Calculated properties

Sc₂GeSb₂Te₇ in P3̄m1, No. 164, Bi_Te defect (next to 3 Sc), 1 in 21 | r2SCAN+rVV10 (remark: doubtful) | ΔE_sub: 2.20 eV
Sr₆NbO₈ in I4/mmm, No. 139, N_O defect (6-fold site), 1 in 16 | optPBE-vdW | ΔE_sub: 3.37 eV
Ca₃Ta₃WN₈ in R3̄m, No. 166, O_N defect (6-fold site), 1 in 16 | hybrid DFT (HSE06) | ΔE_sub: -1.77 eV
rock-salt InTe, S_Te defect, 1 in 16 | DFT (r2SCAN) (remark: doubtful) | ΔE_sub: 0.00 eV
Sc₅ZrN₆ in C2/m, No. 12, O_N defect (site 2 of 2), 1 in 18 | BEEF-vdW (remark: doubtful: it includes the strain energy of another functional's geometry) | ΔE_sub: -2.46 eV
MgBi₂O₆ in P4₂/mnm, No. 136, Zn_Bi defect, 1 in 8 | r2SCAN-L (remark: doubtful: it includes the strain energy of another functional's geometry) | ΔE_sub: 3.71 eV
zinc-blende CdSe in F-43m, Pb substituting for Cd, 1 in 16 | MACE-MPA-0 (machine-learned potential) | ΔE_sub: 0.76 eV
Cr3Si-type Mo₃Al, Ru_Mo defect, 1 in 24 | DFT (r2SCAN) | ΔE_sub: 0.10 eV
ordered In₀.₆Al₀.₄As in I4̄m2, No. 119, Si_In defect (site 2 of 2), 1 in 9 | DFT (r2SCAN) | ΔE_sub: 1.65 eV
TlSe-type In₀.₅Ga₀.₅Te in I4/mcm, No. 140, Cd_Ga defect, 1 in 8 | PET-OMat-S (machine-learned potential) | ΔE_sub: 0.27 eV
WMn2 in Fd-3m, Ti substituting for Mn, 1 in 16 | PET-OMat-S (machine-learned potential) | ΔE_sub: 0.22 eV
Zr₂Pd₉Ge in P4/mmm, No. 123, Nb_Zr defect, 1 in 4 | TM (remark: doubtful: it includes the strain energy of another functional's geometry) | ΔE_sub: 1.77 eV
ordered Ga₀.₁₂₅Al₀.₈₇₅P₀.₈₇₅As₀.₁₂₅ in Cm, No. 8, Sn_Al defect (site 1 of 7), 1 in 14 | r2SCAN+SOC | ΔE_sub: 2.39 eV
NaLi₂InF₆ in R3, No. 146, Pb_Li defect (site 1 of 2), 1 in 8 | PBEsol+D3(BJ) (remark: doubtful: it includes the strain energy of another functional's geometry) | ΔE_sub: 4.67 eV
KSnH in P1̄, No. 2, In_Sn defect, 1 in 12 | TM (remark: doubtful: it includes the strain energy of another functional's geometry) | ΔE_sub: 0.82 eV
ordered Hg₀.₂₅Zn₀.₇₅Se₀.₅Te₀.₅ in R3m, No. 160, In_Zn defect (site 2 of 3), 1 in 12 | MACE-MPA-0 (machine-learned potential) (remark: doubtful) | ΔE_sub: 0.46 eV